First-principles data

HSE06@PBE gives a sheet of HgSbSeS2 an E_vac − E_CBM of 4.52 eV.
PBEsol predicts that a sheet of NiClI (under an in-plane biaxial strain of +1%) (remark: doubtful) has an E_vac − E_CBM of 5.88 eV.